Simulation summary

With r²SCAN molecular dynamics, we obtain for the recoil ejection of Ru from the surface of Ru(0001) without adsorbates (kick along the outward normal to the Ru atom, which has 9 Ru-Ru bonds to the surface and is outermost, 0.76 nm² cell at 0 K) (remark: not checked against measurements) an outward kinetic energy left to the Ru once it has escaped (estimated after a recoil of 8.643 eV) of 0.34 eV and an outward kinetic energy left to the Ru once it has escaped (estimated after a recoil of 11.59 eV) of 3.31 eV.